Simulation summary

r2SCAN meta-GGA gives Sc2TiSnN in No. 123 a θCW of 11 K.

r2SCAN meta-GGA predicts that Y2CrNiSi2C in Cm has a θCW of 272 K.